- FeSeO<sub>3</sub>F (space group P2<sub>1</sub>/c), N-for-O substitution (N<sub>O</sub>) (site 1 of 3), site fraction 1/24: PBEsol+DMFT (remark: not the ground state) largest screened d-shell local moment in the paramagnetic phase 4.744 μ_B, max. instantaneous d moment 4.768 μ_B